First-principles data

substitutional O impurity at a lattice site 4.4 Å beneath the (111) surface of Ir, O displaced from the lattice site after relaxation | rev-vdW-DF2 | vertical offset of O above the highest atoms of the clean substrate -4.73 angstrom | off-center displacement of O 1.10 angstrom | minimum O–Ir interatomic distance 2.02 angstrom | AIM atomic charge q_O -0.75 e | maximum relaxation distance of any host atom 0.11 angstrom